Simulation summary

Task: estimate the ωB97X-D3(BJ) result for the gas-phase reaction Si(CH3)3(OCH3) + cyclo[NHSiH2NHSiH2] → Si(CH3)3(NHSiH2NHSiH2OCH3) (second reactant: a molecular model of a silazane ring of two Si; surface modeled: silicon nitride) (remark: a structure keeps a stray imaginary mode).
Answer: ΔS of reaction at 1 bar and 298 K -155.0 J/(mol K) and ΔZPE_rxn 6.7 kJ mol⁻¹

Task: estimate the ωB97X-D3(BJ) result for the abstraction reaction Zn(CH3)2 + H → Zn(CH2)(CH3) + H2 in the gas phase.
Answer: ΔS of reaction at 1 bar and 298 K 23.7 J/(mol K) and ΔZPE_rxn -8.0 kJ mol⁻¹